[r²SCAN ΔSCF] 2H-AlN, P on the N site (P_N), charge +4, atom: Al with 4 N at 1.83 to 2.01 Å, 2 Al at 2.55 to 2.56 Å and 1 P at 2.57 Å, 2.6 Å from the defect (remark: such values missed their lab check, which had only other elements; metastable, as the same atoms form a lower defect): final-state (screening) part of the Al 2p shift (relative to the perfect crystal) = -0.05 eV